1. an O vacancy near the interface of Hf0.5Zr0.5O2/SiO2 on Si(001), 4.7 Å into the amorphous Hf0.5Zr0.5O2 from interface 3, the second interface of SiO2 with Hf0.5Zr0.5O2, at a site bonded to 2 Hf + 1 Zr: HISS (remark: one site in one model; includes a wider rearrangement of the stack; not converged with the cell's size; a lower structure may be missing; the same calculation in HSE06 missed its lab check) effective Hubbard correlation energy U of the defect at charge +1 -0.62 eV